First-principles data

We ran LDA on CdZr3N in Pmmm and found that its theoretical band gap Eg is 0.0 eV.
We ran PBEsol on RbLi2As in R3m, #160 (remark: doubtful: the gap is so narrow that the bands may be crossed or inverted) and found that its theoretical band gap Eg is 0.1 eV.
When wurtzite beryllium telluride in P6_3mc, #186 (+2.4% biaxial strain parallel to (0001), zero out-of-plane strain) is calculated with HSE06, the theoretical band gap Eg is 3.0 eV. Measurements on unstrained BeTe (F-43m) find a band gap of 2.8 eV (indirect).
When MgLaMn2Al in I-4m2 is calculated with HSE06 (remark: doubtful: it relaxed to a cell whose proportions differ from the given one's by over 8%), the theoretical band gap Eg is 0.0 eV.
We ran DD-RSH-CAM+SOC on T-yttrium niobate and found that its theoretical band gap Eg is 6.8 eV. In the lab, YNbO4 (C2/c) shows an optical gap of 4.3 eV (luminescence excitation spectrum).
We ran r2SCAN+D3(BJ) on ordered VSe1.5Te0.5 in P-6m2, #187 and found that its theoretical band gap Eg is 0.0 eV.
When beta-diniobium nitride is calculated with MS-PBEl, the theoretical band gap Eg is 0.0 eV. When Nb2N (hexagonal, P63/mmc) is measured, the band gap is 0 eV (a metal, no gap).
When CdGaSbS in R3m is calculated with PBEsol+D3(BJ) (remark: doubtful: the gap is so narrow that the bands may be crossed or inverted), the theoretical band gap Eg is 0.1 eV.